DFT results

lithium silver molybdenum oxide (LiAgMoO4) in #82; r2SCAN meta-GGA; computed direct gap E_g,dir 3.385 eV
wurtzite-stannite MgCu2SiSe4, -1% axial strain in the [010] direction; BEEF-vdW; computed direct gap E_g,dir 1.063 eV